Computed values

Calculations on interstitial O in amorphous InGaZnO4 (cooled at 3 K/ps) (at a site where it rests at charge 0 as a peroxide ion, with O bonded to Ga at 1.98 Å, In at 2.13 Å, and O bonded to Zn at 2.01 Å, In at 2.23 Å) with r²SCAN (remark: a learned potential made the glass; not checked against measurements, and a related check on crystals missed; the RPA puts such levels lower in energy; one site in one model) yield a transition level (0/2−) below Ec of 0.84 eV.